First-principles data

NiZr6Te2 (space group P-62m), +1.2% biaxial strain parallel to (0001) by DFT-PBEsol -> out-of-plane strain ε⊥ for the (0001) orientation -1.000 %
Sr2Cl2BrI (space group R3m), +1.2% biaxial strain in the (0001) plane by DFT-PBE -> out-of-plane strain ε⊥ for the (0001) orientation -2.208 %
TaSi5C6 (space group P3m1), +3% biaxial strain in the (0001) plane by DFT-PBE -> out-of-plane strain ε⊥ for the (0001) orientation -0.923 %
ruthenium(III) bromide (space group P63/mcm), +1.2% biaxial strain parallel to (0001) by r²SCAN+D3(BJ) -> out-of-plane strain ε⊥ for the (0001) orientation -0.207 %